First-principles data

* GaSe, Te(Se) (site 1 of 3) in a sheet, substituted fraction x = 1/18: BLYP+D3(BJ) (remark: doubtful: it includes the strain energy of another functional's geometry) substitution energy E_sub 0.6 eV
* ScZr3Pd12 (space group P4/mmm), Co substituting for Pd (site 4 of 5), 1 in 24: PET-OMat-S (machine-learned potential) substitution energy E_sub 1.2 eV
* YCu4Ga6 (space group P-6m2), Cd substituting for Ga (12-fold site), 1 in 18: DFT-HSE06 substitution energy E_sub 0.2 eV
* triclinic CaGe2O5, W(Ge) (site 2 of 3), substituted fraction x = 1/12: DFT-HSE06 substitution energy E_sub 0.1 eV
* CoTa2 (space group No. 140), Sn(Co), substituted fraction x = 1/8: DFT-PBEsol substitution energy E_sub 1.7 eV
* BiFeO3 (space group No. 148), Sb(Bi), substituted fraction x = 1/8: vdW-DF-cx (remark: doubtful: it includes the strain energy of another functional's geometry) substitution energy E_sub -0.2 eV
* RbAg3Se2 (space group P-3m1), S substituting for Se, 1 in 12: SOGGA (remark: doubtful: it includes the strain energy of another functional's geometry) substitution energy E_sub -0.1 eV
* ZnSiO3 (space group Ibam), Ga substituting for Si, 1 in 12: optB86b-vdW (remark: doubtful: it includes the strain energy of another functional's geometry) substitution energy E_sub 5.3 eV
* Sr2CaTaO6 (space group P21/c), La substituting for Ca, 1 in 4: r2SCAN+SOC (remark: doubtful: it includes the strain energy of another functional's geometry) substitution energy E_sub -3.4 eV
* Hf4S4SeTe3 (space group No. 156), Y(Hf) (next to 3 S and 3 Se), substituted fraction x = 1/12: PET-MAD-S 1.6 (machine-learned potential) (remark: doubtful: it includes the strain energy of another functional's geometry) substitution energy E_sub -0.4 eV
* orthorhombic perovskite GaO3Y, Hf(Y), substituted fraction x = 1/8: DFT-r2SCAN (remark: doubtful) substitution energy E_sub 3.1 eV
* RuAl2 (space group Fddd), Hf substituting for Al, 1 in 16: DFT-HSE06 (remark: doubtful: it includes the strain energy of another functional's geometry) substitution energy E_sub 1.8 eV
* Cu8Mg3Zn (space group No. 8), Li(Cu) (site 3 of 4), substituted fraction x = 1/24: DFT-r2SCAN substitution energy E_sub 0.2 eV
* stannite CdCu2GeTe4, Ag(Cu), substituted fraction x = 1/8: DFT (LDA) (remark: doubtful: it includes the strain energy of another functional's geometry) substitution energy E_sub 0.2 eV
* Ta3Al2C (space group P4132), In substituting for Al, 1 in 8: N12 substitution energy E_sub 1.2 eV
* Ge9Si3Sn4 (space group No. 1), Ga(Ge) (site 7 of 9), substituted fraction x = 1/18: DFT-r2SCAN substitution energy E_sub 0.0 eV
* AlAsGa2Sb2 (space group No. 6), Si(Ga) (site 3 of 4), substituted fraction x = 1/8: r2SCAN+rVV10+SOC (remark: doubtful: it includes the strain energy of another functional's geometry) substitution energy E_sub 1.4 eV
* Mo9W (space group No. 123), Ta(W), substituted fraction x = 1/4: DFT-PBEsol substitution energy E_sub -0.6 eV
* CdMgO4Zn2 (space group No. 111), Al(Mg), substituted fraction x = 1/4: DFT-PBEsol (remark: doubtful) substitution energy E_sub -1.0 eV
* MoIr3 (space group P63/mmc), Pd substituting for Ir, 1 in 18: DFT-HSE06 substitution energy E_sub 0.9 eV
* Cu3Si (space group C2/m), In substituting for Si, 1 in 8: DFT (LDA) (remark: doubtful: it includes the strain energy of another functional's geometry) substitution energy E_sub 0.4 eV
* Ge9Si2Sn (space group No. 8), Bi(Ge) (site 4 of 9), substituted fraction x = 1/27: DFT-HSE06 (remark: doubtful: it includes the strain energy of another functional's geometry) substitution energy E_sub 1.6 eV
* θ-Al2O3 (space group No. 12), Er(Al) (4-fold site), substituted fraction x = 1/24: DFT-PBEsol substitution energy E_sub 1.4 eV
* LuVO4 (space group C2/c), Ir substituting for V, 1 in 4: DFT-r2SCAN substitution energy E_sub 8.2 eV
* AlCo2Si2 (space group No. 164), Mg(Co), substituted fraction x = 1/12: DFT-PBEsol substitution energy E_sub 3.0 eV
* C15 Co2Ti, Cu(Co), substituted fraction x = 1/16: r2SCAN+rVV10 substitution energy E_sub 0.4 eV
* Sc2Ni4GaGe3 (space group P-4m2), In substituting for Ge (4-fold site), 1 in 12: PET-OMat-S (machine-learned potential) substitution energy E_sub 0.9 eV
* CdGaNO (space group Pca21), In substituting for Ga, 1 in 8: SevenNet-0 (machine-learned potential) substitution energy E_sub 1.3 eV
* D022 NbPd3, Ti(Pd) (site 2 of 2), substituted fraction x = 1/27: DFT-PBEsol substitution energy E_sub 0.7 eV
* L12 Pd3V, Ag(V), substituted fraction x = 1/8: r2SCAN+D3(BJ)-ATM (remark: doubtful: it includes the strain energy of another functional's geometry) substitution energy E_sub 0.5 eV
* CO4Si (space group No. 4), Al(C), substituted fraction x = 1/4: DFT-r2SCAN (remark: doubtful: two programs disagree under PBEsol) substitution energy E_sub -4.9 eV
* PdAl (space group P213), Nb substituting for Al, 1 in 16: PET-OMat-S (machine-learned potential) substitution energy E_sub 2.1 eV